Simulation summary

In₃AsSe₃ in Cm / r2SCAN+rVV10 / lowest optical vibration at Γ: 24 cm⁻¹ / highest vibration at Γ, with the longitudinal shift: 253 cm⁻¹ / largest principal static permittivity: 18.3
Hf₂Ta₂C₂AsP in Pm / DFT-r2SCAN / lowest optical vibration at Γ: 89 cm⁻¹ / highest vibration at Γ, without the longitudinal shift: 610 cm⁻¹
SrGdTiVO₆ in P2₁ / r2SCAN+U / lowest optical vibration at Γ: 86 cm⁻¹
Na10Cu5Ti4GeO20 in C2/m / r2SCAN+U / lowest optical vibration at Γ: 110 cm⁻¹
MnTaNbO6 in P21212 / r2SCAN+U / lowest optical vibration at Γ: 60 cm⁻¹
LaPr₄Ga in P3̄m1 / DFT-PBEsol / lowest optical vibration at Γ: 26 cm⁻¹ / highest vibration at Γ, without the longitudinal shift: 173 cm⁻¹ / frequency of La in step with its own copies: 48 cm⁻¹
lithium indium telluride (LiInTe₂) in P4̄m2 / r2SCAN+rVV10 / lowest optical vibration at Γ: 44 cm⁻¹ / highest vibration at Γ, with the longitudinal shift: 345 cm⁻¹
CuAu-ordered Ga₀.₅Al₀.₅As in P4̄m2 / r2SCAN+rVV10 / lowest optical vibration at Γ: 92 cm⁻¹ / highest vibration at Γ, with the longitudinal shift: 397 cm⁻¹ / largest principal static permittivity: 11.7
Cs₇Li₄TlTa₄O₁₆ in P1 / r2SCANh / lowest optical vibration at Γ: 19 cm⁻¹ / highest vibration at Γ, with the longitudinal shift: 886 cm⁻¹
ordered Ba₀.₅Ca₀.₅Al₄ in P4/mmm / DFT-r2SCAN / lowest optical vibration at Γ: 48 cm⁻¹ / highest vibration at Γ, without the longitudinal shift: 396 cm⁻¹
Te2SO7 in Pmn21 / r2SCAN+D4 / lowest optical vibration at Γ: 57 cm⁻¹ / highest vibration at Γ, with the longitudinal shift: 1233 cm⁻¹ / static permittivity across the layers: 10.95
TiVO₄ in I4₁md / r2SCAN+U / lowest optical vibration at Γ: -38 cm⁻¹